DFT results

formula & space group & case & lab value & theory & calculated band gap [eV] \\
\hline
O₅Ta₂(010) slab & Cmmm & 6.5-Å-thick slab & bulk O5Ta2 (orthorhombic): band gap 4.1 eV & HSE06@PBE & 3.79 \\